Simulation summary

Task: estimate the r2SCAN+U+rVV10 result for FeReBr7 [#7].
Answer: total magnetic moment per atom 0.22 μB/atom